Computed values

When unstrained MnAu4 (I4/m) is measured, the ordered moment is 4.15 μB (for Mn, ordered alloy). At the WC level, MnAu4 (space group I4/m) (on the lattice of TiAu4) shows a density of states within about 0.2 eV of the Fermi level of 0.321 states/eV per atom, a spin polarisation near the Fermi level of -6.39 % and a largest spin moment on one atom of 4.037 μB.

At the vdW-DF3-opt1 level, rhombohedral GeSc2Te4 (space group R3m) shows a density of states within about 0.2 eV of the Fermi level of 0.220 states/eV per atom.

At the AM05 level, NbO-type WN shows a density of states within about 0.2 eV of the Fermi level of 0.293 states/eV per atom.

According to HISS, tetragonal Ti3Zn2Ga (space group P4/mmm) has a density of states within about 0.2 eV of the Fermi level of 0.607 states/eV per atom, an elastic constant C11 of 131.5 GPa, an elastic constant C12 of 142.3 GPa, an elastic constant C13 of 101.4 GPa, an elastic constant C33 of 155.3 GPa and an elastic constant C44 of 97.09 GPa.

According to DFT (r2SCAN), orthorhombic Au3Ag (space group Pmm2) (at 4.5 GPa) has a density of states within about 0.2 eV of the Fermi level of 0.310 states/eV per atom and a mean Fermi velocity of 10.96 10⁵ m/s.

According to hybrid DFT (HSE06), monoclinic VW2N3 (space group Cm) (on the lattice of TaW2N3) has a density of states within about 0.2 eV of the Fermi level of 0.485 states/eV per atom.

According to hybrid DFT (HSE06), RhCu2Al4 (space group Cmmm) has a density of states within about 0.2 eV of the Fermi level of 0.187 states/eV per atom.

According to r²SCAN+rVV10, tetragonal CoNi2Ga3 (space group P4/mmm) (at 4 GPa) has a density of states within about 0.2 eV of the Fermi level of 0.464 states/eV per atom.

According to HSE03, cubic WTa (space group Fd-3m) has a density of states within about 0.2 eV of the Fermi level of 0.677 states/eV per atom.

At the hybrid DFT (HSE06) level, hexagonal Rh2Ge (space group P-62m) (on the lattice of Pd2Ge) shows a density of states within about 0.2 eV of the Fermi level of 0.773 states/eV per atom.

According to DFT (r2SCAN), hexagonal BaTlS6I (space group P-6m2) (remark: doubtful) has a density of states within about 0.2 eV of the Fermi level of 0.298 states/eV per atom.

At the mBEEF level, TiRhAl5 (space group P4/mmm) shows a density of states within about 0.2 eV of the Fermi level of 0.353 states/eV per atom.

According to HSEsol+SOC, NbO (space group Pm-3m) (+2% biaxial strain in the (110) plane) has a density of states within about 0.2 eV of the Fermi level of 0.247 states/eV per atom, an energy relative to the unstrained cell of 16.28 meV/atom and a mean in-plane stress, positive in tension of 10.39 GPa.

According to DFT-PBEsol, ScRhCuZn (space group F-43m) has a density of states within about 0.2 eV of the Fermi level of 0.577 states/eV per atom, a mean Fermi velocity of 5.034 10⁵ m/s, a Drude plasma energy (mean over directions) of 5.681 eV and a resistivity times mean free path, ρλ (mean over directions) of 8.656 10⁻¹⁶ Ω m².

According to LDA+SOC, tetragonal YC2 (space group I4/mmm) (-2% uniaxial strain along [110]) has a density of states within about 0.2 eV of the Fermi level of 0.263 states/eV per atom and a mean Fermi velocity of 9.077 10⁵ m/s.

According to DFT (r2SCAN), monoclinic Zr3TaSi4 (space group Pm) has a density of states within about 0.2 eV of the Fermi level of 0.385 states/eV per atom.

According to DFT-PBEsol, hexagonal Pd2Ge (space group P-62m) (+5.4% shear strain between [0001] and [11-20]) has a density of states within about 0.2 eV of the Fermi level of 0.243 states/eV per atom, an energy relative to the unstrained cell of 11.94 meV/atom and a shear stress of 4.766 GPa.

According to r²SCAN+SOC, trigonal TiTaAlC (space group P-3m1) has a density of states within about 0.2 eV of the Fermi level of 0.260 states/eV per atom and an energy relative to the P63mc structure of 31.12 meV/atom.

At the DFT (r2SCAN) level, tetragonal CuGaSn (space group P4/nmm) shows a density of states within about 0.2 eV of the Fermi level of 0.356 states/eV per atom, a Drude plasma energy (mean over directions) of 7.760 eV, a Drude plasma energy (in the basal plane) of 8.117 eV, a Drude plasma energy (along c) of 6.991 eV, a resistivity times mean free path, ρλ (mean over directions) of 9.785 10⁻¹⁶ Ω m² and a resistivity times mean free path, ρλ (in the basal plane) of 9.020 10⁻¹⁶ Ω m².

At the DFT (r2SCAN) level, tetragonal RuWCN (space group I41md) shows a density of states within about 0.2 eV of the Fermi level of 0.554 states/eV per atom.

At the DFT-PBEsol level, hexagonal V4N2AsSb (space group P-6m2) (on the lattice of Ti4N2AsSb) shows a density of states within about 0.2 eV of the Fermi level of 1.075 states/eV per atom.

According to hybrid DFT (HSE06), tetragonal MgHfPt4Zn2 (space group P4/mmm) has a density of states within about 0.2 eV of the Fermi level of 0.248 states/eV per atom.

At the DFT (r2SCAN) level, orthorhombic TiCuB (space group Cmcm) (-0.75% biaxial strain in the (001) plane) shows a density of states within about 0.2 eV of the Fermi level of 0.327 states/eV per atom, an energy relative to the unstrained cell of 1.523 meV/atom and a mean in-plane stress, positive in tension of -2.996 GPa.

According to DFT-PBEsol, orthorhombic TiV2Ru (space group Immm) has a density of states within about 0.2 eV of the Fermi level of 0.651 states/eV per atom, a mean Fermi velocity of 4.419 10⁵ m/s, a shear modulus (Hill average) of 100.4 GPa, a Young's modulus (Hill average) of 260.5 GPa, a Drude plasma energy (mean over directions) of 5.454 eV and a resistivity times mean free path, ρλ (mean over directions) of 8.638 10⁻¹⁶ Ω m².

According to r²SCAN+rVV10, Cu2Al (space group Cmmm) has a density of states within about 0.2 eV of the Fermi level of 0.236 states/eV per atom.

According to DFT-PBEsol, tetragonal Y3PdZn2 (space group P4/mmm) has a density of states within about 0.2 eV of the Fermi level of 0.690 states/eV per atom, a shear modulus (Hill average) of 37.47 GPa, a Young's modulus (Hill average) of 96.63 GPa, an elastic constant C11 of 120.0 GPa, an elastic constant C12 of 57.64 GPa and an elastic constant C13 of 56.11 GPa.

According to hybrid DFT (HSE06), tetragonal La2PtCuC (space group P4/mmm) has a density of states within about 0.2 eV of the Fermi level of 0.679 states/eV per atom.

According to PBEsol+SOC, tetragonal WAl (space group P4/nmm) has a density of states within about 0.2 eV of the Fermi level of 0.482 states/eV per atom and a mean Fermi velocity of 4.248 10⁵ m/s.

At the OFR2 level, rhombohedral Ti2SnN (space group R3m) shows a density of states within about 0.2 eV of the Fermi level of 0.590 states/eV per atom and a mean Fermi velocity of 3.719 10⁵ m/s.

At the DFT (LDA) level, tetragonal NbRhCoZn (space group I-4m2) (at 20 GPa) shows a density of states within about 0.2 eV of the Fermi level of 0.398 states/eV per atom and a mean Fermi velocity of 4.902 10⁵ m/s.

At the optB86b-vdW level, tetragonal NbRh2Zn (space group P4/mmm) (on the lattice of MoRh2Zn) shows a density of states within about 0.2 eV of the Fermi level of 0.715 states/eV per atom and a mean Fermi velocity of 5.527 10⁵ m/s.

According to DFT (r2SCAN), CuNi4AlP (space group P4/mmm) (on the lattice of PdNi4AlP) has a density of states within about 0.2 eV of the Fermi level of 0.425 states/eV per atom.